Simulation summary

monoclinic Li₇CuO₅(O₂)₃ (space group No. 8) / DFT-PBE / maximum local magnetic moment 0.34 μ_B / magnetization 0.06 T / magnitude of the spin polarization at the Fermi level 29 % / min(E_non-FM) − E_FM 0.0 meV per magnetic atom
YPaO4 (space group R-3m), gap: HSE06 / the Bethe-Salpeter equation (on r²SCAN's bands) / BSE binding energy of the lowest singlet exciton 0.849 eV / first bright exciton energy above S_1 377 meV / total oscillator strength density of the lowest-lying bright exciton 0.70 per nm³ / first bright exciton's oscillator strength in its most strongly absorbed polarisation 1.0 per nm³ / E(S_1) − E(T_1) 283.0 meV
rhombohedral ScInO₃ (space group No. 148) / DFT-r2SCAN / optical dielectric constant 4.32 / lowest optical phonon frequency at Γ 143 cm⁻¹ / ω_max(Γ) with LO–TO splitting 672 cm⁻¹
Rb3YP2 (space group Ibam) / DFT-r2SCAN / calculated band-gap energy 1.18 eV
cubic RbPaS₃ (space group No. 221) / Slack's formula on r²SCAN+rVV10's elastic constants / κ_L (Slack, 300 K) 6.9 W/(m·K)
Cs2BiCuCl6 (space group P4mm) / HSEsol / V/N 28.8 Å³/atom
cubic Hf₃Rh₄Sn₄ (space group No. 215) / DFT-r2SCAN / magnetic moment per atom 0.00 Bohr magnetons per atom
orthorhombic CsCu₃ZrS₄ (space group No. 20) / DFT-HSE06 / calculated minimum direct energy gap 2.89 eV